Task: estimate the HSE result for interstitial sulfur in cuprite (red copper oxide) (at the energy minimum of the migration path) (remark: a rival form or path lies close; depends on the cell's size; not checked against measurements).
Answer: relaxation volume (charge 0) 21.3 Å³